DFT results

DFT (r2SCAN) gives a Mo4Nb5(100) slab [I4/mmm, No. 139] (slab thickness = 14.4 Å) a DOS near EF (about ±0.2 eV) of 0.820 states/eV per atom.

DFT (PBEsol) predicts that a (100) slab of Au3Mn (approximately 8 Å thick, with Cu on the outermost Au sites) has a DOS near EF (about ±0.2 eV) of 0.491 states/eV per atom, a spin polarisation in the vicinity of the Fermi level of -32.89 % and a maximum atom-resolved spin moment of 4.192 Bohr magnetons.

hybrid DFT (HSE06) predicts that NiCr4 [Fmmm, No. 69] has a DOS near EF (about ±0.2 eV) of 0.582 states/eV per atom.

DFT (LDA) gives AuAl [Pnma] a DOS near EF (about ±0.2 eV) of 0.229 states/eV per atom.

DFT (r2SCAN) gives the (100) surface of Ni3Sb [I4/mmm] (7.3 Å film) a DOS near EF (about ±0.2 eV) of 1.275 states/eV per atom.

GAM gives Ta4HfC5 [I4/mmm, No. 139] a DOS near EF (about ±0.2 eV) of 0.298 states/eV per atom.

hybrid DFT (HSE06) gives a NiSr2Ge(11-20) slab [R3m, No. 160] (slab thickness = 6.3 Å) a DOS near EF (about ±0.2 eV) of 0.697 states/eV per atom.

DFT (r2SCAN) gives a ZnNi2Y3(101) slab [P4/mmm, No. 123] (slab thickness = 9.7 Å) a DOS near EF (about ±0.2 eV) of 0.681 states/eV per atom.

N12 predicts that the (110) surface of NbWMo [I4mm] (11.2 Å film) (remark: doubtful) has a DOS near EF (about ±0.2 eV) of 0.697 states/eV per atom.

MVS predicts that a ZnRh2Nb(100) slab [I4/mmm, No. 139] (slab thickness = 6.1 Å) has a DOS near EF (about ±0.2 eV) of 0.993 states/eV per atom.

hybrid DFT (HSE06) predicts that a (100) film of Ca3Mg2Al7 (about 14 Å thick (on the ordered crystal's own axes), with Ga for the outermost Al) (remark: doubtful: a label or description may not fit the structure that was computed) has a DOS near EF (about ±0.2 eV) of 0.362 states/eV per atom.

DFT (r2SCAN) gives Pt2ZrSr [P4/mmm, No. 123] a DOS near EF (about ±0.2 eV) of 0.523 states/eV per atom and an average vF of 4.996 10⁵ m/s.

hybrid DFT (HSE06) gives an ordered Sr0.5Ca2.5Mg2(110) slab [P4/mmm, No. 123] (slab thickness = 8.4 Å) a DOS near EF (about ±0.2 eV) of 0.806 states/eV per atom.

DFT (r2SCAN) predicts that a RuTaSi(010) slab [Pnma, No. 62] (slab thickness = 5.8 Å) has a DOS near EF (about ±0.2 eV) of 0.857 states/eV per atom.

r2SCAN+D3(BJ) gives a nanosheet of TaZr3S8 [R-3m, No. 166] (1L nanosheet) a DOS near EF (about ±0.2 eV) of 0.404 states/eV per atom.

HSEsol predicts that a Zn4Mg5(100) slab [I4/mmm, No. 139] (slab thickness = 4.4 Å) has a DOS near EF (about ±0.2 eV) of 0.419 states/eV per atom.